Computed values

With ωB97M-V//ωB97X-D3(BJ), we obtain for the gas-phase dissociation CH2Cl⁻ → CHCl + H⁻ (remark: not checked against measurements; a ground state's spin is unsure) a ΔE_diss(0 K) of 4.19 eV.

With ωB97M-V//ωB97X-D3(BJ), we obtain for the gas-phase reaction BOF2⁻ → BOF⁻ + F (remark: not checked against measurements) a ΔE_diss(0 K) of 6.91 eV.

With ωB97M-V//ωB97X-D3(BJ), we obtain for the reaction Ru(C2H4)(CO)4⁺(g) → Ru(C2H4)(CO)3(g) + CO⁺(g) (remark: not checked against measurements) a ΔE_diss(0 K) of 8.27 eV.

With ωB97M-V//ωB97X-D3(BJ), we obtain for the gas-phase dissociation CF3CH=CF2⁺ → CF2=CH⁺ + CF3 (parent molecule: 1,1,3,3,3-pentafluoropropene) (remark: not checked against measurements; a ground state's spin is unsure) a ΔE_diss(0 K) of 4.37 eV.

With ωB97M-V//ωB97X-D3(BJ), we obtain for the gas-phase dissociation TiF4(C2H4)⁺ (in loosely held pieces) → TiF4 + C2H4⁺ (remark: not checked against measurements) a ΔE_diss(0 K) of 0.34 eV.

With ωB97M-V//ωB97X-D3(BJ), we obtain for the gas-phase dissociation SiHCl3⁺ → SiCl3⁺ + H (remark: not checked against measurements) a ΔE_diss(0 K) of 0.37 eV.

Calculations on the gas-phase dissociation chd⁺ → C6H7⁺ (SMILES [CH]1C=CC=CC1) + H (parent molecule: 1,3-cyclohexadiene) with ωB97M-V//ωB97X-D3(BJ) (remark: not checked against measurements) yield a ΔE_diss(0 K) of 1.90 eV.

With ωB97M-V//ωB97X-D3(BJ), we obtain for the gas-phase dissociation [(AlF3)2]⁺ → AlF3⁺ + AlF3 (remark: not checked against measurements; unsure, as CCSD(T) disagrees) a ΔE_diss(0 K) of 2.67 eV.

With ωB97M-V//ωB97X-D3(BJ), we obtain for the ReH⁺ + H dissociation pathway of isolated ReH2⁺ (remark: not checked against measurements) a ΔE_diss(0 K) of 2.52 eV.

Calculations on the gas-phase dissociation GeCl2(CO)⁻ → GeCl(CO)⁻ + Cl with ωB97M-V//ωB97X-D3(BJ) (remark: not checked against measurements) yield a ΔE_diss(0 K) of 3.70 eV.

With ωB97M-V//ωB97X-D3(BJ), we obtain for the reaction WF2Cl2⁺(g) → WFCl2(g) + F⁺(g) (remark: not checked against measurements) a ΔE_diss(0 K) of 14.15 eV.

With ωB97M-V//ωB97X-D3(BJ), we obtain for the gas-phase dissociation SiMe(CF3)⁻ → SiMe + CF3⁻ (remark: not checked against measurements) a ΔE_diss(0 K) of 2.68 eV.

Calculations on the gas-phase dissociation Ta(NtBu)H2⁺ → TaH2⁺ + NtBu with ωB97M-V//ωB97X-D3(BJ) (remark: not checked against measurements) yield a ΔE_diss(0 K) of 6.65 eV.

Calculations on the gas-phase dissociation TiCl3(OiPr)⁺ → TiCl2(OiPr) + Cl⁺ with ωB97M-V//ωB97X-D3(BJ) (remark: not checked against measurements; the ion is at best metastable) yield a ΔE_diss(0 K) of 6.62 eV.

Calculations on gas-phase cleavage of the Al⁺–S bond in AlS⁺ to give Al⁺ and S with ωB97M-V//ωB97X-D3(BJ) (remark: not checked against measurements) yield a ΔE_diss(0 K) of 0.82 eV.

With ωB97M-V//ωB97X-D3(BJ), we obtain for the gas-phase dissociation C2F3⁻ → C2F2 + F⁻ (parent molecule: trifluorovinyl radical) (remark: not checked against measurements) a ΔE_diss(0 K) of 2.26 eV.

With ωB97M-V//ωB97X-D3(BJ), we obtain for the gas-phase dissociation InF3(thf)⁻ (in loosely held pieces) → InF2(thf)⁻ (as loosely held pieces) + F (thf: tetrahydrofuran) (remark: not checked against measurements) a ΔE_diss(0 K) of 3.60 eV.

Calculations on the gas-phase dissociation SbCl2(OMe)⁺ → SbCl(OMe)⁺ + Cl with ωB97M-V//ωB97X-D3(BJ) (remark: not checked against measurements) yield a ΔE_diss(0 K) of 1.35 eV.

With ωB97M-V//ωB97X-D3(BJ), we obtain for the gas-phase dissociation Ni(MeCp)(OH)⁻ → Ni(MeCp) + OH⁻ (remark: not checked against measurements; the double hybrid and the other functionals disagree) a ΔE_diss(0 K) of 3.32 eV.

With ωB97M-V//ωB97X-D3(BJ), we obtain for the gas-phase dissociation Ag(O2CH)⁻ → Ag + O2CH⁻ (remark: not checked against measurements) a ΔE_diss(0 K) of 1.01 eV.

Calculations on SiH3O elimination from gaseous GaCl2(OSiH3)⁺ yielding GaCl2⁺ with ωB97M-V//ωB97X-D3(BJ) (remark: not checked against measurements) yield a ΔE_diss(0 K) of 2.13 eV.

With ωB97M-V//ωB97X-D3(BJ), we obtain for the gas-phase dissociation GeMeI⁺ → GeI + CH3⁺ (remark: not checked against measurements) a ΔE_diss(0 K) of 3.91 eV.

With ωB97M-V//ωB97X-D3(BJ), we obtain for the gas-phase dissociation Sn(vinyl)4⁻ → Sn(vinyl)3 + C2H3⁻ (remark: not checked against measurements; the ion is at best metastable) a ΔE_diss(0 K) of 2.18 eV.

With ωB97M-V//ωB97X-D3(BJ), we obtain for O⁻ formation from gas-phase PO2I⁻ by neutral loss of POI (remark: not checked against measurements) a ΔE_diss(0 K) of 5.86 eV.